Simulation summary

[HSE06 on r²SCAN geometries] indium zinc oxide (amorphous, 2 In per 1 Zn), O atom (bonded to 1 In and 3 Zn; 3.53 Å from the defect) at interstitial H (charge +1; as a hydroxyl; nearest metals Zn at 2.4 Å, Zn at 2.5 Å, In at 2.6 Å, Zn at 2.6 Å and Zn at 3.0 Å) (remark: such values missed their lab check; a learned potential made the glass): nuclear quadrupole coupling constant C_Q of ¹⁷O = 1.96 MHz
[r2SCAN] indium zinc oxide (amorphous, 1 In per 2 Zn), O atom (bonded to 4 Zn; to 1 In and 3 Zn without the defect; 2.65 Å from the defect) at an O vacancy holding one H (charge -1; as H on metal; the missing O was bonded to 4 Zn; nearest metals Zn at 1.7 Å, Zn at 1.8 Å, Zn at 2.3 Å, Zn at 3.2 Å and Zn at 3.4 Å) (remark: such values missed their lab check; a learned potential made the glass; it may ionize in a larger cell; metals trap two of the electrons, and in HSE06 such forms are almost never as stable as charge +1; includes a lasting rearrangement of the glass): nuclear quadrupole coupling constant C_Q of ¹⁷O = 2.72 MHz, η (EFG) = 0.51
[r2SCAN] gallium zinc oxide (amorphous, 1 Ga per 1 Zn), O atom (bonded to 3 Ga; 2.71 Å from the defect) at interstitial H (charge -1; as H on metal; nearest metals Zn at 1.7 Å, Zn at 1.7 Å, Ga at 3.1 Å, Ga at 3.2 Å and Ga at 3.4 Å) (remark: such values missed their lab check; a learned potential made the glass; usually not the lowest form at this charge): nuclear quadrupole coupling constant C_Q of ¹⁷O = 5.16 MHz, η (EFG) = 0.79
[HSE06 on r²SCAN geometries] amorphous In-Ga-Zn oxide (In:Ga:Zn = 3:1:1), O atom (bonded to 3 In; 2.44 Å from the defect) at interstitial H (charge -1; as H on metal; nearest metals Zn at 1.6 Å, In at 1.9 Å, In at 2.3 Å, Zn at 3.0 Å and Zn at 3.5 Å) (remark: such values missed their lab check; a learned potential made the glass; usually not the lowest form at this charge): nuclear quadrupole coupling constant C_Q of ¹⁷O = 3.89 MHz
[LAK on r²SCAN geometries] amorphous In-Ga-Zn oxide (In:Ga:Zn = 4:1:1), O atom (bonded to 1 In and 2 Ga; to 1 In and 3 Ga without the defect; 3.85 Å from the defect) at interstitial H (charge -1; as a hydroxyl; nearest metals In at 2.6 Å, In at 2.6 Å, In at 2.7 Å, Ga at 3.1 Å and In at 3.1 Å) (remark: such values missed their lab check; a learned potential made the glass; metals trap two of the electrons, and in HSE06 such forms are almost never as stable as charge +1; includes a lasting rearrangement of the glass): nuclear quadrupole coupling constant C_Q of ¹⁷O = 5.02 MHz
[HSE06 on r²SCAN geometries] non-crystalline In–Ga–Zn oxide with [In]:[Ga]:[Zn] = 2:3:1, O atom (bonded to 1 In and 2 Ga; to 1 In, 2 Ga and 1 Zn without the defect; 3.01 Å from the defect) at interstitial H (charge +1; as a hydroxyl; nearest metals Ga at 2.4 Å, Ga at 2.6 Å, In at 2.7 Å, Ga at 2.8 Å and Ga at 3.0 Å) (remark: such values missed their lab check; a learned potential made the glass): nuclear quadrupole coupling constant C_Q of ¹⁷O = 5.44 MHz
[HSE06 on r²SCAN geometries] indium gallium oxide (amorphous, 3 In per 1 Ga), O atom (bonded to 4 In; 3.36 Å from the defect) at an O vacancy (charge 0; the missing O was bonded to 3 In and 1 Ga; nearest metals Ga at 1.6 Å, In at 2.0 Å, In at 2.3 Å, In at 2.7 Å and Ga at 3.4 Å) (remark: such values missed their lab check; a learned potential made the glass; it may ionize in a larger cell): nuclear quadrupole coupling constant C_Q of ¹⁷O = -2.48 MHz
[HSE06 on r²SCAN geometries] indium gallium oxide (amorphous, 1 In per 5 Ga), O atom (bonded to 3 Ga; to 4 Ga without the defect; 2.92 Å from the defect) at an O vacancy (charge 0; the missing O was bonded to 3 Ga; nearest metals Ga at 1.4 Å, Ga at 1.7 Å, Ga at 2.1 Å, Ga at 3.1 Å and Ga at 3.6 Å) (remark: such values missed their lab check; a learned potential made the glass): nuclear quadrupole coupling constant C_Q of ¹⁷O = 5.33 MHz
[HSE06 on r²SCAN geometries] non-crystalline In–Ga–Zn oxide with [In]:[Ga]:[Zn] = 1:3:6, O atom (bonded to 1 Ga and 2 Zn; 2.64 Å from the defect) at interstitial H (charge -1; as a hydroxyl; nearest metals Zn at 2.4 Å, Ga at 2.4 Å, Zn at 2.5 Å, Zn at 2.6 Å and Ga at 2.6 Å) (remark: such values missed their lab check; a learned potential made the glass; metals trap two of the electrons, and in HSE06 such forms are almost never as stable as charge +1; includes a lasting rearrangement of the glass; the sign means little, as η is near 1): nuclear quadrupole coupling constant C_Q of ¹⁷O = -3.55 MHz
[LAK on r²SCAN geometries] indium gallium oxide (amorphous, 1 In per 2 Ga), O atom (bonded to 3 Ga; 3.46 Å from the defect) at interstitial H (charge +1; as a hydroxyl; nearest metals Ga at 2.3 Å, In at 2.7 Å, Ga at 3.1 Å, In at 3.3 Å and Ga at 3.3 Å) (remark: such values missed their lab check; a learned potential made the glass): nuclear quadrupole coupling constant C_Q of ¹⁷O = 4.96 MHz
[HSE06 on r²SCAN geometries] gallium zinc oxide (amorphous, 1 Ga per 5 Zn), O atom (bonded to 4 Zn; 3.57 Å from the defect) at an O vacancy (charge +2; the missing O was bonded to 2 Ga and 1 Zn; nearest metals Ga at 2.1 Å, Zn at 2.6 Å, Zn at 3.0 Å, Ga at 3.3 Å and Zn at 3.4 Å) (remark: such values missed their lab check; a learned potential made the glass): nuclear quadrupole coupling constant C_Q of ¹⁷O = -1.44 MHz
[LAK on r²SCAN geometries] non-crystalline In–Ga–Zn oxide with [In]:[Ga]:[Zn] = 2:1:2, O atom (bonded to 2 In and 1 Zn at 1.90 to 2.08 Å), undefected host, quenched structure no. 5 (remark: such values missed their lab check; a learned potential made the glass): nuclear quadrupole coupling constant C_Q of ¹⁷O = 4.06 MHz
[r2SCAN] non-crystalline In–Ga–Zn oxide with [In]:[Ga]:[Zn] = 3:1:2, O atom (bonded to 2 In, 1 Ga and 1 Zn; 3.25 Å from the defect) at interstitial H (charge -1; as a hydroxyl; nearest metals Zn at 2.6 Å, In at 2.8 Å, Ga at 2.8 Å, In at 2.8 Å and Zn at 2.9 Å) (remark: such values missed their lab check; a learned potential made the glass; it may ionize in a larger cell; metals trap two of the electrons, and in HSE06 such forms are almost never as stable as charge +1): nuclear quadrupole coupling constant C_Q of ¹⁷O = 1.10 MHz, η (EFG) = 0.74
[HSE06 on r²SCAN geometries] indium gallium oxide (amorphous, 2 In per 1 Ga), O atom (bonded to 1 In and 2 Ga; 3.25 Å from the defect) at interstitial H (charge +1; as a hydroxyl; nearest metals Ga at 2.4 Å, In at 2.6 Å, Ga at 2.7 Å, In at 2.7 Å and Ga at 2.8 Å) (remark: such values missed their lab check; a learned potential made the glass): nuclear quadrupole coupling constant C_Q of ¹⁷O = 5.39 MHz
[HSE06 on r²SCAN geometries] gallium zinc oxide (amorphous, 2 Ga per 1 Zn), O atom (bonded to 2 Ga and 2 Zn; 3.98 Å from the defect) at an O vacancy with two H 3.4 and 5.8 Å away (charge +2; as one H on metal and a hydroxyl; the missing O was bonded to 2 Ga and 1 Zn; the metals nearest to the vacant site are Ga at 1.7 Å, Ga at 2.0 Å, Zn at 2.2 Å, Ga at 3.3 Å and Zn at 3.4 Å) (remark: such values missed their lab check; a learned potential made the glass; includes a lasting rearrangement of the glass): nuclear quadrupole coupling constant C_Q of ¹⁷O = -2.95 MHz
[r²SCAN with semicore states] indium zinc oxide (amorphous, 1 In per 5 Zn), O atom (bonded to 2 In and 3 Zn at 2.04 to 2.52 Å), undefected host, quenched structure no. 5 (remark: such values missed their lab check; a learned potential made the glass): nuclear quadrupole coupling constant C_Q of ¹⁷O = -0.97 MHz
[HSE06 on r²SCAN geometries] amorphous InGaZnO4 (a-InGaZnO4), O atom (bonded to 1 In, 1 Ga and 2 Zn; 2.75 Å from the defect) at an O vacancy with one H 2.1 Å away (charge -1; as H on metal; the missing O was bonded to 1 Ga and 2 Zn; the metals nearest to the vacant site are Zn at 1.4 Å, Ga at 1.6 Å, Zn at 2.8 Å, Zn at 3.4 Å and Zn at 3.6 Å) (remark: such values missed their lab check; a learned potential made the glass; metals trap two of the electrons, and in HSE06 such forms are almost never as stable as charge +1): nuclear quadrupole coupling constant C_Q of ¹⁷O = -2.34 MHz
[LAK on r²SCAN geometries] non-crystalline In–Ga–Zn oxide with [In]:[Ga]:[Zn] = 3:2:1, O atom (bonded to 2 In and 1 Ga; to 3 In and 1 Ga without the defect; 3.45 Å from the defect) at interstitial H (charge -1; as H on metal; nearest metals In at 1.8 Å, Zn at 2.1 Å, Ga at 2.7 Å, Zn at 3.1 Å and Ga at 3.5 Å) (remark: such values missed their lab check; a learned potential made the glass; usually not the lowest form at this charge; the sign means little, as η is near 1): nuclear quadrupole coupling constant C_Q of ¹⁷O = 3.15 MHz
[HSE06 on r²SCAN geometries] amorphous In2O3 (a-In2O3), O atom (bonded to 3 In; 2.82 Å from the defect) at an O vacancy (charge 0; the missing O was bonded to 4 In; nearest metals In at 1.9 Å, In at 2.0 Å, In at 2.4 Å, In at 2.5 Å and In at 3.6 Å) (remark: such values missed their lab check; a learned potential made the glass; it may ionize in a larger cell): nuclear quadrupole coupling constant C_Q of ¹⁷O = 5.13 MHz
[r2SCAN] indium zinc oxide (amorphous, 1 In per 3 Zn), O atom (bonded to 2 In and 2 Zn; 3.28 Å from the defect) at an O vacancy with one H 2.2 Å away (charge -1; as H on metal; the missing O was bonded to 1 In and 3 Zn; the metals nearest to the vacant site are Zn at 1.6 Å, In at 1.9 Å, Zn at 2.1 Å, Zn at 2.2 Å and Zn at 3.2 Å) (remark: such values missed their lab check; a learned potential made the glass; the structure isn't a minimum in HSE06; it may ionize in a larger cell; metals trap two of the electrons, and in HSE06 such forms are almost never as stable as charge +1): nuclear quadrupole coupling constant C_Q of ¹⁷O = 2.34 MHz, η (EFG) = 0.85
[HSE06 on r²SCAN geometries] amorphous Ga2O3 (a-Ga2O3), O atom (bonded to 3 Ga; 2.32 Å from the defect) at an O vacancy with one H 2.4 Å away (charge -1; as H on metal; the missing O was bonded to 4 Ga; the metals nearest to the vacant site are Ga at 1.2 Å, Ga at 1.5 Å, Ga at 3.2 Å, Ga at 3.4 Å and Ga at 3.4 Å) (remark: such values missed their lab check; a learned potential made the glass; metals trap two of the electrons): nuclear quadrupole coupling constant C_Q of ¹⁷O = 2.58 MHz
[HSE06 on r²SCAN geometries] non-crystalline In–Ga–Zn oxide with [In]:[Ga]:[Zn] = 1:2:1, O atom (bonded to 2 In and 2 Zn; 2.60 Å from the defect) at an O vacancy (charge 0; the missing O was bonded to 1 In and 2 Ga; nearest metals Ga at 1.5 Å, Ga at 1.8 Å, In at 2.9 Å, In at 2.9 Å and Zn at 3.2 Å) (remark: such values missed their lab check; a learned potential made the glass): nuclear quadrupole coupling constant C_Q of ¹⁷O = 2.78 MHz
[LAK on r²SCAN geometries] indium zinc oxide (amorphous, 5 In per 1 Zn), O atom (bonded to 4 In; 3.05 Å from the defect) at an O vacancy (charge 0; the missing O was bonded to 3 In and 1 Zn; nearest metals In at 2.0 Å, In at 2.2 Å, In at 2.5 Å, Zn at 3.3 Å and In at 3.5 Å) (remark: such values missed their lab check; a learned potential made the glass; it may ionize in a larger cell): nuclear quadrupole coupling constant C_Q of ¹⁷O = 1.90 MHz
[r²SCAN with semicore states] amorphous In-Ga-Zn oxide (In:Ga:Zn = 5:1:3), O atom (bonded to 2 In and 2 Zn at 1.97 to 2.23 Å), defect-free, quenched sample 6 (remark: such values missed their lab check; a learned potential made the glass; the sign means little, as η is near 1): nuclear quadrupole coupling constant C_Q of ¹⁷O = 1.92 MHz